Task: estimate the HSE06 result for RbCs$_2$I$_3$ in Immm.
Answer: volume 57 Å³ per atom

Task: estimate the LDA result for SnSr$_4$O$_6$ in R$\bar{3}$c.
Answer: volume 15 Å³ per atom

Task: estimate the r2SCAN result for Al$_2$AuPtCa in P4/nmm.
Answer: volume 19 Å³ per atom

Task: estimate the PBEsol result for Eu2ZnCu3Ga4 in Cm.
Answer: volume 18 Å³ per atom

Task: estimate the HSE06 result for V$_2$Zn$_3$O$_8$ in R$\bar{3}$m.
Answer: volume 11 Å³ per atom

Q: What does PBEsol give for BaInAgSSe2 in Cmcm?
A: The volume is 24 Å³ per atom.

Q: What does SevenNet-l3i5 (machine-learned potential) give for Hg$_2$Zn$_2$S$_3$Se in Pm?
A: The volume is 24 Å³ per atom.

Q: What does HSE06 give for VMnB$_6$ in Cm?
A: The volume is 8 Å³ per atom.

Q: What does SOGGA give for V$_2$Nb$_2$Zr$_3$HfN$_8$ in P1?
A: The volume is 11 Å³ per atom.

Task: estimate the PBEsol result for In$_2$Au$_5$Sb$_2$ in P$\bar{3}$m1.
Answer: volume 22 Å³ per atom

Q: What does r2SCAN give for TiHf$_2$C$_2$ in C2/m?
A: The volume is 14 Å³ per atom.

Task: estimate the PET-OMat-S (machine-learned potential) result for Tl2TeCl4I2 in I4/m.
Answer: volume 36 Å³ per atom